crystal & system & functional & remark & result \\
\hline
bilayer of BiTeCl (Cl-Bi-Te from the bottom) on BiTeCl (Te-Bi-Cl from the bottom) in AbC AcB stacking & registry given bottom first, anions in caps & DFT-LDA & not checked against measurements & interlayer distance between facing atomic planes 2.522 angstrom; out-of-plane potential difference (top minus bottom, in vacuum) -67.8 mV; frequency of the shearing vibration between rigid layers 16.0 cm⁻¹; LB mode frequency (rigid-layer approximation) 24.3 cm⁻¹; avg. ESP at upper-layer atoms minus avg. ESP at lower-layer atoms -68.0 mV \\
amorphous mixed oxide of indium, gallium and zinc in the atomic proportions 10:1:1 & O atom (bonded to 3 In and 1 Zn; 3.65 Å from the defect) at an O vacancy (charge +2; the missing O was bonded to 2 In and 1 Zn; nearest metals Zn at 1.9 Å, In at 2.2 Å, In at 2.3 Å, In at 3.2 Å and In at 3.5 Å) & r2SCAN meta-GGA & such values missed their lab check; a learned potential made the glass; the sign means little, as η is near 1 & ¹⁷O quadrupole coupling C_Q (eQV_zz/h) 1.85 MHz; asymmetry parameter η of the electric field gradient tensor 0.97 \\
clean β-Si$_3$N$_4$(0001) slab & surface Si atom (bonded to 3 N, and to O of the adsorbate; 0.2 Å below the adsorbate-free surface's top heavy atom) beside intact adsorbed HCOOH, surface coverage 0.67 nm⁻² & r2SCAN on r2SCAN+rVV10 geometries & the surface is metastable, as it has a lower form; at best metastable, as a reacted form is lower & Q$_{Bader}$ of Si (ground state) 3.10 e; Bader charge on Si in the core-hole state, including the charge of the hole 3.10 e \\
gaseous Zr(OMe)4 & name: tetramethoxozirconium & binary-encounter-Bethe (BEB) theory on G0W0 levels//ωB97X-D3(BJ) & not checked against measurements & total electron-impact ionization cross section Q$_{ion}$(70 eV) 24.4 Å²; total electron-impact ionization cross section Q$_{ion}$(100 eV) 24.3 Å²; total electron-impact ionization cross section Q$_{ion}$(200 eV) 19.9 Å²; total electron-impact ionization cross section Q$_{ion}$(500 eV) 12.0 Å²; total electron-impact ionization cross section Q$_{ion}$(1000 eV) 7.33 Å² \\
dissociation step *SiCl$_2$(CH$_3$)$_2$ → *SiCl$_2$CH$_3$ + *CH$_3$ on the (111) facet of Ni & - & optB88-vdW//rev-vdW-DF2 & not checked against measurements & ΔE$_r$ (each adsorbed species calculated separately) -0.45 eV \\
an O vacancy with added F near the interface of SiO2 on Si0.75Ge0.25(110) strained to Si & 0.3 Å into the amorphous SiO2 from interface 1 & HSE06 hybrid DFT & one site in one model; this method missed its lab check & defect transition level (+1/-1) above E$_V$ of Si$_{0.75}$Ge$_{0.25}$ 0.65 eV \\
reaction Mo(CH2CHCH2)Cp(CO)2* → Mo(cyclo[CCHCHCHCH])(CH2CHCH2)(CO)2* + H* on Mo(321) precovered with 6.6 CO per nm² & surface cell area 1.67 nm² & optB88-vdW//rev-vdW-DF2 & the same calculation in rev-vdW-DF2 missed its lab check on clean surfaces' barriers; an adsorbate's ring lies on the surface, and has nearly left its metal; the barrier may be far too high, as the path may not begin at the reactant's lowest pose; the barrier may be too low, as DFT didn't follow the whole path & transition-state energy relative to the adsorbed reactant 1.51 eV \\
elemental silicon & Au on a lattice site neighboring vanadium at an interstitial site, most favourable atomic arrangement for each defect charge & HSE06 hybrid DFT & - & lowest diagonal component of the elastic dipole tensor in its principal axes, for charge state -1 and a Fermi level at the valence band edge (positive if it swells the crystal) 3.4 eV; elastic dipole P$_{mid}$ (intermediate eigenvalue, positive for outward expansion of the crystal), charge -1, E$_F$ = VBM 3.4 eV; highest elastic dipole principal value for the defect with charge -1, Fermi level at the top of the valence band (expansion positive) 10.3 eV \\
freestanding HfO$_2$ membrane with (111) faces and 6 cation layers, derived from the polar oIII polymorph (Pca2_1) & polar c axis, 1 OH⁻ and 1 H⁺ on the positive and negative faces respectively, doping 2 Al_Hf and 1 O vacancy per 45 Å², dopants at the positive-face surface cation layer & r2SCAN on r2SCAN+rVV10 geometries & not checked against measurements; includes a lasting rearrangement of the host; sensitive to the arrangement of H & change in vacuum-level offset upon doping (positive-polarization face minus negative-polarization face) 0.30 eV \\
homogeneous gas reaction ReCl$_5$ + CH$_3$ → ReCl$_4$ + CH$_3$Cl (abstraction route) & - & ωB97X-D3(BJ) & - & quartet-path activation entropy (298 K, 1 bar) relative to the isolated reactants -107.3 J/(mol K); ΔZPE‡ (quartet path, from separated reactants) 7.2 kJ/mol \\
MoCl$_5$ on monoclinic HfO$_2$(001) after fluorination to 7.6 bridging F per square nanometre & 0.95 intact molecules per nm² & ωB97M-V//r2SCAN+rVV10 & not checked against measurements; one of several forms of this termination; the surface is metastable, as it has a lower form & energy of adsorption, negative when adsorption is favorable -1.99 eV \\
amorphous Ga-Zn-O with Ga:Zn = 1:1 & O atom (bonded to 1 Ga and 3 Zn; 3.61 Å from the defect) at interstitial H (charge +1; as a hydroxyl; nearest metals Zn at 2.3 Å, Zn at 2.4 Å, Zn at 2.4 Å, Zn at 2.6 Å and Ga at 3.6 Å) & r2SCAN meta-GGA & not checked against measurements; a learned potential made the glass; without the cell's charged background, about 0.2 eV higher per unit of positive charge; with the core hole its sign may differ & O 1s binding energy shift in the initial-state approximation, relative to the O mean in the pristine film 0.15 eV; initial-state O 1s core-level binding energy shift relative to the same atom in the defect-free structure 0.31 eV \\
layered hexagonal AlN (layers constrained to be planar) co-doped with 8.33% Ti on the cation sublattice and 8.33% C on the anion sublattice & 0 GPa, Al$_{44}$Ti$_4$C$_4$N$_{44}$ quasirandom supercell, single configuration & r2SCAN+rVV10 & not checked against measurements & lattice constant a 3.316 angstrom; unit-cell parameter c 4.169 angstrom \\
F/Ge(111) & reaction H(g) + F* → HF(g) (abstraction by a radical) at a surface Ge atom, 1.25 nm² surface cell & r2SCAN+rVV10 & this method missed its lab check on barriers & E$_a$ (relative to the adsorbed state) 0.30 eV; transition-state energy relative to the separated reactants 0.27 eV; reverse barrier height with respect to the products in their adsorbed state 2.05 eV; overall activation energy, largest rise from any state to a later one, with desorption included 0.45 eV \\
initially bare Cu(111), then modified (added Cl: 18.2 per nm²) & recoil ejection of Cl from the surface, kick along the outward normal to the Cl atom, which has 2 Cl-Cu bonds to the surface and is outermost, 0.66 nm² cell at 0 K, one trajectory after a recoil of 4.337 eV & r2SCAN molecular dynamics & - & potential energy change at 10.64 fs 0.66 eV; potential energy change at 23.57 fs 1.72 eV; potential energy change at 39.36 fs 2.51 eV; potential energy change at 58.95 fs 2.96 eV; potential energy change at 78.18 fs 3.12 eV \\
amorphous mixed oxide of indium, gallium and zinc in the atomic proportions 2:1:3 & O atom (bonded to 1 In, 1 Ga and 2 Zn at 1.91 to 2.21 Å), quenched sample no. 3, free of defects & r2SCAN with semicore states & such values missed their lab check; a learned potential made the glass & ¹⁷O quadrupole coupling C_Q (eQV_zz/h) 5.03 MHz \\